Computed values

When Co1 N3 Sr1 (C2/m) (at 300 K) is calculated with r2SCAN, the lattice thermal conductivity (k_L) is 2.4 W/mK, the isotopically pure κ_ph is 2.4 W/mK, the lattice thermal conductivity at a grain size of 100 nm is 1.9 W/mK, the lattice thermal diffusivity (D_lat) is 1.3 mm²/s and the anharmonic linewidth/frequency (heat-capacity-weighted, %) is 3.2.

When GaAsO4 (C2221) (at 300 K) is calculated with r2SCAN, the lattice thermal conductivity (k_L) is 6.6 W/mK, the isotopically pure κ_ph is 6.7 W/mK, the lattice thermal conductivity at a grain size of 100 nm is 4.5 W/mK, the lattice thermal diffusivity (D_lat) is 3.4 mm²/s and the anharmonic linewidth/frequency (heat-capacity-weighted, %) is 1.7.

When Na2 O7 Se2 (P-1) (at 300 K) is calculated with r2SCAN, the phononic part of the thermal conductivity for heat flow along the crystallographic a axis is 0.89 W/mK and the lattice thermal conductivity along the c axis is 1.1 W/mK.

We ran r2SCAN on NZP-type CdZr4(PO4)6 (at 300 K) and found that its lattice thermal conductivity (k_L) is 1.5 W/mK, its isotopically pure κ_ph is 1.5 W/mK and its anharmonic linewidth/frequency (heat-capacity-weighted, %) is 3.2.